{"compound": "Si dangling bond (backed by two Si and one O) near the interface of SiO2 on Si(001) (model 3)", "system": "0.8 Å into the Si from interface 2", "method": "TASK", "remark": "one site in one model; one charge is only metastable; the same calculation in HSE06 failed its lab check", "(0/-1) charge transition level above the Si VBM [eV]": 1.26}